Calculated properties

Crystal; Space group; Functional; Remark; Energy relative to the I4/mmm structure [meV/atom]
O5Ta2; Cmmm; DFT (PBE); -; -107.3
Nb2O5; P2/m; DFT (PBE); -; -81.54
LiCl; Pm-3m; vdW-DF; -; 213.8
HgI; P63mc; DFT-LDA; doubtful: it includes the strain energy of another functional's geometry; 286.1
fluorite-type O2Si; Fm-3m; TPSS; doubtful: it includes the strain energy of another functional's geometry; 1212
Cu; -; MACE-MPA-0 (machine-learned potential); -; -34.74